{"compound": "amorphous In-Ga-O with In:Ga = 1:2", "system": "Ga atom (neighbours O at 1.81, 1.84, 1.93 and 2.15 Å; H at 1.72 Å; nearest metal Ga at 2.80 Å; 1.72 Å from the defect) at an O vacancy holding two H (charge +2; as one H on metal and a hydroxyl; the missing O was bonded to 4 Ga; nearest metals Ga at 1.8 Å, Ga at 2.0 Å, Ga at 2.2 Å, Ga at 2.2 Å and Ga at 3.3 Å)", "method": "LAK ΔSCF on r2SCAN geometries", "remark": "not checked against measurements; a learned potential made the glass; without the cell's charged background, about 0.2 eV higher per unit of positive charge", "Ga 2p core-level shift (CLS) from the mean Ga binding energy in the pristine film [eV]": -0.01}